First-principles data

1. Ba3Ge2Te6 [I4/mmm], neutral Te vacancy (6-fold site), 33-atom cell, from the pure elements: GGA-PBEsol E_f 0.5 eV
2. ordered In0.5Ga0.25Al0.25As [R3m, rhombohedral], neutral Ga-on-Al antisite defect, 32-atom cell, from the pure elements: LAK (remark: doubtful: it includes the strain energy of another functional's geometry) E_f 0.2 eV
3. ZnAu3Y4 [Pmm2, orthorhombic], neutral Zn self-interstitial, 32-atom cell, from the pure elements: SOGGA (remark: doubtful: it includes the strain energy of another functional's geometry) E_f 0.4 eV
4. silicon dioxide [Pmma, orthorhombic], neutral Si-site vacancy (site 2 of 2), 36-atom cell, Si-rich: r²SCAN E_f 16.7 eV
5. ordered Zr3In0.75Ga0.25 [P4/mmm, tetragonal], neutral In-on-Zr antisite defect (site 2 of 5), 32-atom cell, from the pure elements: GGA-PBEsol E_f -0.2 eV
6. GaZr2N [P63/mmc, hexagonal], neutral Ga self-interstitial, 32-atom cell, from the pure elements: vdW-DF (remark: doubtful: it includes the strain energy of another functional's geometry) E_f 1.0 eV
7. Pt3RuCa2Si4 [P-4m2, tetragonal], neutral Pt-site vacancy (5-fold site), 30-atom cell, from the pure elements: MS-B86bl (remark: doubtful: it includes the strain energy of another functional's geometry) E_f 3.0 eV
8. ordered ZnS0.75Te0.25 [P-4m2, tetragonal], neutral S-site vacancy (site 2 of 2), 32-atom cell, from the pure elements: HSE (remark: doubtful: it includes the strain energy of another functional's geometry) E_f 3.8 eV